Calculated properties

| crystal | space group | case | expt. | functional | remark | surface energy [J/m²] |
|---|---|---|---|---|---|---|
| AlCu(11-20) slab | R-3m, #166 | d_slab = 9.6 Å | - | DFT (LDA) | doubtful: it includes the strain energy of another functional's geometry | 1.4 |
| CoFe | Cmmm | (010) surface, 8.0 Å film | - | DFT-PBEsol | - | 2.7 |
| TiMoSi4(110) slab | F222, #22 | d_slab = 8.2 Å | - | MACE-MPA-0 (machine-learned potential) | - | 2.4 |
| MnTiAsSb(11-20) slab | P3m1, #156 | d_slab = 3.7 Å | - | DFT-PBEsol | doubtful: it includes the strain energy of another functional's geometry | 1.0 |
| MoAl5(10-10) slab | P6_322, #182 | d_slab = 4.3 Å | - | DFT-r2SCAN | doubtful: it includes the strain energy of another functional's geometry | 2.0 |
| Ag2HgSiTe4(100) slab | I-42m, #121 | d_slab = 15.5 Å | - | DFT (LDA) | - | 0.5 |
| indium metal (In) | P6_3/mmc, #194 | (0001) surface plane, d_slab = 8.1 Å | In (I4/mmm): mean surface energy 0.63 J/m² (generally measured just below the melting point) | PBEsol+SOC | doubtful: it includes the strain energy of another functional's geometry | 0.4 |
| Sc3Al2N5(010) slab | Immm, #71 | d_slab = 6.6 Å | - | WC | doubtful: it includes the strain energy of another functional's geometry | 1.3 |
| lithium niobite (LiNbO2) | - | (11-20) surface plane, d_slab = 4.4 Å | - | PET-OMat-S (machine-learned potential) | - | 1.9 |
| orthorhombic iron ditelluride(010) slab | - | d_slab = 12.5 Å | - | SevenNet-0 (machine-learned potential) | - | 0.6 |
| AgCu6(001) slab | C2/m, #12 | d_slab = 11.5 Å | - | EAM (force field) | - | 1.7 |
| GaAlSb2(11-20) slab | R3m, #160 | d_slab = 6.6 Å | - | PET-OMat-S+D3(BJ) (machine-learned potential) | - | 0.7 |
| Cu4OSe(110) slab | P-43m, #215 | d_slab = 6.6 Å | - | DFT-PBE | doubtful: it includes the strain energy of another functional's geometry | 0.4 |
| LiScTe4(001) slab | P2_1/c, #14 | d_slab = 3.5 Å | - | PET-OMAD-S (machine-learned potential) | - | 0.4 |
| β-gallia(100) slab | C2/m, #12 | d_slab = 17.9 Å | - | DFT-PBEsol | - | 0.6 |
| alpha-germanium monotelluride(11-20) slab | - | d_slab = 4.2 Å | - | RPBE | doubtful: it includes the strain energy of another functional's geometry | 0.0 |
| Ru5Si3(100) slab | Pbam, #55 | d_slab = 10.4 Å | - | PET-OMat-S (machine-learned potential) | - | 2.4 |
| HfTiSi2 | Pmc21 | (010) surface, 5.1 Å film | - | SevenNet-l3i5 (machine-learned potential) | - | 2.0 |
| nickel monoaluminide (NiAl) | R-3m, #166 | (10-10) surface plane, d_slab = 8.7 Å | - | DFT-PBE | - | 1.4 |
| Pb2SSe(010) slab | C2/m, #12 | d_slab = 6.3 Å | - | DFT-PBEsol | doubtful: it includes the strain energy of another functional's geometry | 0.7 |
| L10 NiCu(101) slab | P4/mmm, #123 | d_slab = 6.0 Å | - | DFT (LDA) | - | 2.1 |
| molybdenum tetraphosphide (MoP4) | C2/c, #15 | (001) surface plane, d_slab = 10.8 Å | - | DFT-PBEsol | - | 1.2 |
| LuAuGe(11-20) slab | P6_3mc, #186 | d_slab = 4.3 Å | - | DFT (LDA) | - | 1.5 |
| FeCo2Zn(110) slab | P4/mmm, #123 | d_slab = 8.1 Å | - | PET-OMat-S (machine-learned potential) | - | 2.0 |
| TiTaCoAl3(010) slab | Amm2, #38 | d_slab = 5.5 Å | - | DFT-r2SCAN | - | 2.3 |
| hexagonal trisodium bismuthide(0001) slab | P6_3/mmc, #194 | d_slab = 19.3 Å | - | LAK | doubtful: it includes the strain energy of another functional's geometry | 0.2 |
| YIrC2(010) slab | Amm2, #38 | d_slab = 11.6 Å | - | PET-MAD-S 1.6 (machine-learned potential) | - | 2.2 |
| CoAl7 | P2/m | (110) surface, 12.1 Å film | - | DFT (LDA) | doubtful: it includes the strain energy of another functional's geometry | 0.9 |
| CdHgZnTe3(010) slab | Imm2, #44 | d_slab = 9.2 Å | - | PET-MAD-S 1.6 (machine-learned potential) | - | 0.3 |
| NbWSi4(010) slab | P2_1/m, #11 | d_slab = 6.9 Å | - | MACE-MPA-0 (machine-learned potential) | - | 1.8 |
| wurtzite indium(III) nitride(10-10) slab | P6_3mc, #186 | d_slab = 6.1 Å | - | MACE-MPA-0+D3(BJ) (machine-learned potential) | - | 1.5 |
| NbMo | I41/amd | (110) surface, 6.7 Å film | - | DFT (LDA) | - | 3.0 |